DFT results

We ran r2SCAN with half a core hole on an O atom (neighbours Ga at 1.77 Å (which has 4 O), Ga at 1.79 Å (4 O); 2.46 Å from the defect) at an O vacancy (charge 0; the missing O was bonded to 1 In, 2 Ga and 1 Zn; nearest metals Ga at 1.6 Å, In at 2.1 Å, Ga at 2.2 Å, Zn at 2.5 Å and Ga at 2.9 Å) in amorphous InGaZnO4 with a low mass density of 4.75 g cm⁻³ (convolved with a 1 eV broadening function, energies calibrated on the observed peak of ZnO) (remark: not checked against measurements; a learned potential made the glass) and found that its O K-edge σ_abs at peak 1 of 3 is 0.97 Mb, its oxygen K-edge photoabsorption cross section at peak 2 of 3 is 1.01 Mb and its σ_abs at the 3rd of 3 O K-edge peaks is 0.53 Mb.
When an O atom (neighbours Zn at 1.97 Å (which has 3 O), Zn at 1.98 Å (4 O), Zn at 1.98 Å (3 O), Zn at 1.98 Å (4 O); 2.65 Å from the defect) at an O vacancy (charge 0; the missing O was bonded to 4 Zn; nearest metals Zn at 1.5 Å, Zn at 1.8 Å, Zn at 1.9 Å, Zn at 2.5 Å and Zn at 3.3 Å) in non-crystalline Ga-Zn oxide of metal composition Ga:Zn = 1:5 (convolved with a 1 eV broadening function, energies calibrated on the observed peak of ZnO) is calculated with r2SCAN with half a core hole (remark: not checked against measurements; a learned potential made the glass), the O K-edge σ_abs at peak 1 of 4 is 0.83 Mb, the oxygen K-edge photoabsorption cross section at peak 2 of 4 is 1.13 Mb, the σ_abs at the 3rd of 4 O K-edge peaks is 0.63 Mb and the maximum cross-section of the 4th of 4 peaks in the O K-edge absorption spectrum is 0.51 Mb.